Ta2MoPd(110) in P4/mmm, 6.9 Å thick layer; HSEsol (remark: doubtful: it includes the strain energy of another functional's geometry); surface energy γ: 2.61 J m-2
lithium platinate(010) in C2/m, 13.5 Å thick layer; OFR2 (remark: doubtful: it includes the strain energy of another functional's geometry); surface energy γ: 2.88 J m-2
Sc3AuGa2(110) in P4/mmm, 4.8 Å thick layer; SOGGA; surface energy γ: 1.43 J m-2
Pd4AuCu in P4/mmm, (101) surface, 10.7 Å film; r²SCAN; surface energy γ: 1.63 J m-2